bare ruthenium(0001), (1-ethyl-1,4-cyclohexadiene)(ethylbenzene)ruthenium adsorbed on a full inhibitor layer of (dimethylamino)trimethylsilane (bound by SiMe3(NMe2) → SiC5H14N* + ½ H2; 1.9 per nm²), 1.57 nm² supercell; transition-state theory on r²SCAN+rVV10 (remark: not checked against measurements; with estimated vibrations); Arrhenius Ea for molecular desorption at 250 °C 0.66 eV; log₁₀ of the Arrhenius prefactor for desorption of the intact molecule, in s⁻¹, at 250 °C 19.1; 150 °C rate constant for desorption as the intact molecule, as log10(k/s⁻¹) 11.1; 250 °C rate constant for desorption as the intact molecule, as log10(k/s⁻¹) 12.7
clean (100)-oriented TiN surface, reaction [C4H9S]* + WCl5 → Cl* + [C4H9S]WCl4 at a full inhibitor layer of butanethiol (bound by BuSH → C4H9S* + ½ H2; 5.6 per nm²), cell footprint 1.78 nm², gas pressure set to 10 Pa; transition-state theory on optB88-vdW//r²SCAN+rVV10 (remark: not checked against measurements; from a constrained structure, not a true saddle; in the adsorbed product the ligand only bridges to the surface; other bonds change too; the reference layer relaxed to a lower form; the top is only an upper limit; the top may be a constrained point on the way into the layer; with estimated vibrations); log10 of the back-reaction rate constant in s⁻¹ at 400 °C 1.6